[PET-OMat-S (machine-learned potential)] MoNiAl₂ (P4mm): lowest zone-centre optic mode frequency (negative when imaginary) = 115.7 cm⁻¹
[r2SCAN] thortveitite-type Y₂Si₂O₇, +2% isotropic strain within the (001) plane: lowest zone-centre optic mode frequency (negative when imaginary) = 105.2 cm⁻¹, average high-frequency dielectric constant = 3.062, static refractive index n(0) averaged over directions = 1.750; vs measured: unstrained Y2Si2O7 (phase not stated): refractive index = 1.744 (at 589 nm, greatest principal value)
[SevenNet-l3i5 (machine-learned potential)] HfMnAu₄ (C2/m): lowest zone-centre optic mode frequency (negative when imaginary) = 52.91 cm⁻¹
[r2SCAN] chalcopyrite MgSiAs₂, +1.6% isotropic strain within the (100) plane: lowest zone-centre optic mode frequency (negative when imaginary) = 86.41 cm⁻¹, orientation-averaged phonon thermal conductivity at 300 K = 22.01 W/m·K, κ_L perpendicular to c at 300 K = 21.76 W/m·K, phonon thermal conductivity along the c-axis at 300 K = 22.52 W/m·K, average lattice thermal conductivity of the isotopically pure crystal at 300 K = 22.26 W/m·K
[r2SCAN] SnCO₂Cl (C2/m): lowest zone-centre optic mode frequency (negative when imaginary) = 40.36 cm⁻¹, average high-frequency dielectric constant = 3.679, static refractive index n(0) averaged over directions = 1.918
[r²SCAN+D3(BJ)-ATM] RbLiZrF₆ (P312), with the lattice vectors of CsLiZrF₆: lowest zone-centre optic mode frequency (negative when imaginary) = 52.34 cm⁻¹, average high-frequency dielectric constant = 1.886, static refractive index n(0) averaged over directions = 1.373, signed birefringence (n_ε − n_ω) = -0.019
[MACE-MPA-0 (machine-learned potential)] Mo₂RuAl₃ (P6₃/mmc): lowest zone-centre optic mode frequency (negative when imaginary) = 81.37 cm⁻¹
[PBEsol] In₆P₄SbAs (Cm): lowest zone-centre optic mode frequency (negative when imaginary) = 31.59 cm⁻¹
[HSE06] WAlO₄ (Cmmm), under biaxial strain of +2% in the (001) plane, other dimensions fixed: lowest zone-centre optic mode frequency (negative when imaginary) = 177.7 cm⁻¹
[rVV10] NiSe₂ (P-3m1): lowest zone-centre optic mode frequency (negative when imaginary) = 115.9 cm⁻¹
[PBEsol] SrZnSb (P63/mmc): lowest zone-centre optic mode frequency (negative when imaginary) = -51.06 cm⁻¹
[PET-OMat-S (machine-learned potential)] Ta₅Fe (P4/mmm), -1.2% isotropic strain within the (100) plane: lowest zone-centre optic mode frequency (negative when imaginary) = 53.63 cm⁻¹
[r2SCAN] LiCd₂AlSe₄ (I-4), at 2 gigapascals: lowest zone-centre optic mode frequency (negative when imaginary) = 48.41 cm⁻¹, average high-frequency dielectric constant = 5.445, static refractive index n(0) averaged over directions = 2.333, signed birefringence (n_ε − n_ω) = -0.036
[PET-MAD-S 1.6 (machine-learned potential)] Hf₂TaCN (R3m): lowest zone-centre optic mode frequency (negative when imaginary) = 80.10 cm⁻¹
[PBEsol] ZnTiPt₆ (P4/mmm): lowest zone-centre optic mode frequency (negative when imaginary) = 86.87 cm⁻¹, basal-plane ρ_e-ph at 300 K = 17.62 micro-ohm cm, 300 K lattice-scattering resistivity along c = 19.57 micro-ohm cm, λ = 0.308, electron MFP at 300 K = 6.619 nm
[HSE06] YNi₂Ga (R-3m): lowest zone-centre optic mode frequency (negative when imaginary) = 123.5 cm⁻¹
[rVV10] TaNbPt2S6Se2 (Cm), -4.5% biaxial strain in the (001) plane, other dimensions held: lowest zone-centre optic mode frequency (negative when imaginary) = 70.78 cm⁻¹
[LDA] Ir₃Au (R-3m), +2% isotropic strain within the (0001) plane: lowest zone-centre optic mode frequency (negative when imaginary) = 62.05 cm⁻¹
[PBEsol] wurtzite-derived Mg2SbN3 (Cmc21), -0.8% uniaxial strain along [001]: lowest zone-centre optic mode frequency (negative when imaginary) = 133.8 cm⁻¹, orientation-averaged phonon thermal conductivity at 300 K = 36.99 W/m·K, average lattice thermal conductivity of the isotopically pure crystal at 300 K = 38.31 W/m·K
[optB88-vdW] PNO₂F₆ (C2/m): lowest zone-centre optic mode frequency (negative when imaginary) = 51.63 cm⁻¹
[PBEsol] rhombohedral KNbO3 (R3m), +1.5% uniaxial strain along [11-20]: lowest zone-centre optic mode frequency (negative when imaginary) = 78.03 cm⁻¹, orientation-averaged phonon thermal conductivity at 300 K = 7.845 W/m·K, κ_L perpendicular to c at 300 K = 7.888 W/m·K, phonon thermal conductivity along the c-axis at 300 K = 7.757 W/m·K, average lattice thermal conductivity of the isotopically pure crystal at 300 K = 7.885 W/m·K; vs measured: unstrained KNbO3 (orthorhombic, Amm2): thermal conductivity = 4 W/(m K)
[HISS] Ba₂LaRuO₆ (R-3) (remark: not the ground state): lowest zone-centre optic mode frequency (negative when imaginary) = 34.60 cm⁻¹
[LDA] Sb₂S₂Se (R-3m), at 4.5 gigapascals: lowest zone-centre optic mode frequency (negative when imaginary) = 71.96 cm⁻¹
[PET-MAD-S 1.6 (machine-learned potential)] stannite Cu₂CdSnSe₄, +3% [001] uniaxial strain: lowest zone-centre optic mode frequency (negative when imaginary) = 52.13 cm⁻¹
[PBEsol] Sr6Te2S3Se (C2): lowest zone-centre optic mode frequency (negative when imaginary) = 70.82 cm⁻¹, average high-frequency dielectric constant = 5.473, static refractive index n(0) averaged over directions = 2.340
[r²SCAN+D3(BJ)] SbI₃Br₂Cl₆ (P-1): lowest zone-centre optic mode frequency (negative when imaginary) = 34.47 cm⁻¹
[r2SCAN] Sr₂SnBi₂ (Cmc2₁): lowest zone-centre optic mode frequency (negative when imaginary) = 28.17 cm⁻¹
[PBEsol] Nb2Pd (I4/mcm), -1.6% biaxial strain in the (001) plane: lowest zone-centre optic mode frequency (negative when imaginary) = 87.55 cm⁻¹
[PBEsol] CsVS2 (C2/c): lowest zone-centre optic mode frequency (negative when imaginary) = 45.38 cm⁻¹
[PBEsol] beta-Ga₂O₃ (C2/m), under biaxial strain of +2% in the (001) plane, other dimensions fixed: lowest zone-centre optic mode frequency (negative when imaginary) = 105.0 cm⁻¹, average high-frequency dielectric constant = 4.281, static refractive index n(0) averaged over directions = 2.069; vs measured: unstrained Ga2O3 (C2/m): electronic permittivity = 3.7 (from n squared), refractive index = 1.88 (single crystal, at 980 nm, higher of two values)
[r2SCAN] orthorhombic Cu₂GeSe₃, -0.5% isotropic strain within the (001) plane: lowest zone-centre optic mode frequency (negative when imaginary) = 52.81 cm⁻¹
[PBEsol] WPtRh (P4/nmm), with the lattice vectors of WPtCu: lowest zone-centre optic mode frequency (negative when imaginary) = 58.87 cm⁻¹